Calculated properties

1. CsNaPbF6 (F-43m): r²SCAN density ρ 4.59 g cm⁻³, signed distance to the hull of all other phases (positive above) 30 meV/atom, cohesive energy Ec 3.68 eV atom⁻¹
2. Ca2SeS (R-3m): r²SCAN electronic dielectric permittivity εel (r2SCAN meta-GGA) 4.84
3. ThTe2I2 (C2/m): r2SCAN+rVV10 effective hole mass mh* along the direction of largest mass 39.85 m₀, energy separation between the highest and second-highest valence bands at the VBM k-point 0.42 eV, smallest splitting between the lowest and next conduction bands near the conduction band minimum 0.66 eV, minimum energy spacing between the highest and second-highest valence bands near the band edge 0.25 eV, larger of the average electron and hole effective masses 1.44 m₀, contrast in directionality between electrons and holes 22.6
4. Pb2OF2 (P4_2/mcm): r2SCAN+rVV10 density ρ 7.80 g cm⁻³, signed distance to the hull of all other phases (positive above) 26 meV/atom, cohesive energy Ec 4.20 eV atom⁻¹ [measured: Pb2OF2 (P42/nmc): density 8.16 g/cm³ (single crystal, measured density)]
5. In(SH)S (Pmn2_1): a learned potential, harmonic, on a structure that the potential relaxed and DFT didn't frequency of the softest zone-centre optic mode with a machine-learning interatomic potential (negative when imaginary) 58 cm^-1, highest Γ-point phonon frequency without LO-TO splitting (machine-learning potential) 2445 cm^-1, phonon ω_min over cell-doubling q (ML potential, < 0 if imaginary) 33 cm^-1, frequency of the most unstable phonon mode with a machine-learned interatomic potential (negative, or 0 if all modes are stable) 0 cm^-1, highest phonon frequency from a machine-learned interatomic potential 2489 cm^-1, mean phonon frequency ⟨ω⟩ (MLIP) 445 cm^-1
6. LiMgAsO4 (Pnma): HSE06 total (electronic + ionic) dielectric constant 8.2
7. SiI2 (Pnma): an independent-particle absorption spectrum (r2SCAN, shifted to HSE06's gap) ion-clamped dielectric constant within the independent-particle approximation (IPA) 5.15, calculated blueshift of the optical absorption onset from the electronic band gap 0.08 eV
8. AsTeI (P3m1): r2SCAN, averaged at 300 K ⟨mh*⟩ 0.55 m₀
9. ThAl3 (P6_3/mmc): PBEsol electrical resistivity at 300 K 16.7 μΩ cm
10. LiMgPdIn (F-43m): r²SCAN formation energy per atom -0.57 eV atom⁻¹
11. CaPt2Al2 (P4/nmm): r²SCAN density ρ 8.71 g cm⁻³, signed distance to the hull of all other phases (positive above) 6 meV/atom, cohesive energy Ec 5.23 eV atom⁻¹, total density of states (TDOS) at EF 0.48 per eV per atom
12. LuH (P-3m1): PBEsol square-wire resistivity ρ (w = 8 nm, T = 300 K) 29.9 μΩ cm
13. TlAs4O6Br (P6/mmm): HSE06 calculated minimum direct band gap 4.55 eV
14. Zr2CS MAX phase: r²SCAN smallest principal plasma frequency 2.55 eV, plasma frequency maximized over polarization directions 3.57 eV, rms group velocity of electrons at the Fermi energy 6.03 10⁵ m/s, resistivity–mean free path product 29.9 10⁻¹⁶ Ω m², (ρλ)_min (best transport axis) 25.4 10⁻¹⁶ Ω m², ρλ along the worst axis 46.6 10⁻¹⁶ Ω m²
15. Li5Hg2Bi5 (P4/mmm): r2SCAN+rVV10, for the best-conducting or the mean polarisation ħω_p of the lowest plasmon (most conductive polarisation or polarisation average) 11.97 eV
16. CrB-type NiB: r2SCAN, for the best-conducting or the mean polarisation ħω_p of the lowest plasmon (most conductive polarisation or polarisation average) 23.29 eV
17. orthorhombic LaGaO3 (Pnma): r2SCAN, averaged at 300 K ⟨mh*⟩ 2.11 m₀
18. BaMgNi4P4 (P4/mmm): r²SCAN density ρ 5.51 g cm⁻³, cohesive energy Ec 4.32 eV atom⁻¹, total density of states (TDOS) at EF 0.568 per eV per atom
19. La2S3 (P-3m1), temperature: 300: Boltzmann equation in PET-MAD, on a structure that the potential relaxed and DFT didn't MLIP-BTE ⟨κ_lat⟩ at 300 K 1.38 W/(m·K), MLIP-BTE lattice thermal conductivity κL in the best-conducting direction at 300 K 1.40 W/(m·K), lattice thermal conductivity along the least conductive direction at 300 K (BTE, machine-learned potential) 1.34 W/(m·K), max-to-min anisotropy ratio of the phonon thermal conductivity at 300 K from BTE calculations with a machine-learned force field 1.05, MLIP-BTE average κ_lat at 300 K with no isotope scattering 1.39 W/(m·K), average fractional linewidth Γ/ω at T = 300 K from the phonon BTE with an ML potential 5.8 % [measured: La2S3 (γ, Th3P4-defect structure, I-43d): thermal conductivity 2.3 W/(m K)]
20. ScRh3B (Pm-3m): PBEsol with the coupling to phonons linear specific heat coefficient 10.33 mJ/(mol K²)
21. 1T-NbTe2: r2SCAN+rVV10 density ρ 7.09 g cm⁻³, signed distance to the hull of all other phases (positive above) 33 meV/atom, cohesive energy Ec 4.44 eV atom⁻¹, total density of states (TDOS) at EF 0.57 per eV per atom [measured: NbTe2 (hexagonal): density 7.6 g/cm³ (298 K)]
22. CsZnSb (P6_3/mmc): r2SCAN+rVV10 formation energy per atom -0.50 eV atom⁻¹
23. Cs2MgBr4 (Pnma): r²SCAN volume per atom 40.2 Å³ per atom
24. TaO2I (Cmcm), no spin: r2SCAN+rVV10 density ρ 6.79 g cm⁻³, cohesive energy Ec 6.19 eV atom⁻¹